| crystal | symmetry | method | result |
|---|---|---|---|
| monoclinic Rb$_{3}$NdTm$_{2}$Se$_{6}$ | C2/m | r2SCAN+rVV10 | electron effective mass m$_{n}$* (density of states) 1.3 m_0; N$_{C}$ (300 K) 3.9e+19 per cm³; spacing of the two lowest CBs 0.31 eV; hole mass 0.73 m_0; hole DOS effective mass 1.4 m_0; VB effective density of states at 300 K 4.1e+19 per cm³ |
| monoclinic KH$_{2}$PO$_{4}$ | P2/c | r²SCAN | O 2p orbital occupancy per atom 5.0; band center ε_2p − E$_{VBM}$ of occupied O states -2.85 eV |
| orthorhombic AgMnAuO$_{4}$ | Imma | HSE06 | calculated smallest direct gap 1.39 eV; bandgap calculated with spin–orbit coupling (SOC) 1.34 eV |
| tetragonal Y$_{2}$NiN$_{2}$ | I4/mmm | r²SCAN | nearest-neighbour Ni–N distance 1.88 angstrom; nearest-neighbour Y–N distance 2.31 angstrom |
| tetragonal BaMnPF | P4/nmm | r²SCAN | mean local plus induced spin moment per Mn atom 4.48 μB |
| hexagonal Ac$_{3}$NpO$_{6}$Cl$_{3}$ | P6$_{3}$/m | r²SCAN | calculated electronic band gap 1.45 eV |
| tetragonal CaZnF$_{4}$ | I4$_{1}$/amd | r²SCAN | energy separation between the two highest valence bands 0.00 eV |
| Ni3Rh4Ir | C2/m | r²SCAN | bulk modulus 252 GPa |
| tetragonal Ti$_{4}$PtBi$_{2}$ | I4/mcm | r²SCAN | mean atomic volume 20.6 Å3/atom |
| tetragonal Hf$_{2}$CuAl | P4/mmm | r²SCAN | CIELAB lightness L* 80; CIELAB a* 3; color parameter b* 5; CIELAB chroma C* 6 |
| tetragonal BiMnPtO$_{6}$ | P4$_{2}$nm | r²SCAN | Pt 5d orbital occupancy per atom 7.6; centroid of the occupied Pt 5d PDOS (E$_{F}$ = 0) -4.38 eV; O 2p orbital occupancy per atom 4.9; centroid of the occupied O 2p PDOS (E$_{F}$ = 0) -4.26 eV |
| tetragonal RbCdCl$_{2}$F | P4/mmm | r2SCAN+rVV10 shifted to the HSE06 gap | direct absorption onset at α = 1 μm⁻¹ 4.92 eV; calculated absorption onset energy minus bandgap 0.99 eV; direct absorption onset at α = 10 μm⁻¹ 6.02 eV; coefficient of direct absorption for 589 nm light 0.00 per μm; ideal solar conversion efficiency of a 0.5 micron thick PV cell without phonon-assisted absorption 0.0 % |
| orthorhombic EuIrIn$_{4}$ | Cmcm | r²SCAN | shear modulus 31.1 GPa; elastic modulus 81.1 GPa; Poisson's ratio 0.30; theoretical density 9.38 g cm⁻³; bulk modulus under hydrostatic loading 68.2 GPa; A$_{U}$ 0.68 |
| TlHg2UCl6 | Fm-3m | r2SCAN+U | electric field gradient V$_{zz}$ at Tl -0.022 ×10²¹ V/m²; Tl-site field-gradient asymmetry parameter 0.00; electric field gradient V$_{zz}$ at Hg 0.00 ×10²¹ V/m²; electric field gradient V$_{zz}$ at U 0.00 ×10²¹ V/m²; electric field gradient V$_{zz}$ at Cl 7.29 ×10²¹ V/m²; Cl-site field-gradient asymmetry parameter 0.00 |
| Ce5Ho3N8 | R-3m | r²SCAN | mean atomic volume 15.6 Å3/atom |
| tetragonal LiAg$_{2}$AsO$_{4}$ | I$\bar{4}$ | r²SCAN | formation energy per atom -1.19 eV atom⁻¹ |